Simulation summary

| compound | symmetry | theory | remark | highest zone-center phonon [cm-1] |
|---|---|---|---|---|
| AgF8Sc2 | C2/m, monoclinic | PBEsol | without LO-TO splitting | 527 |
| Br6InMgRb | P312, trigonal | PET-OMAD-S (machine-learned potential) | without LO-TO splitting | 254 |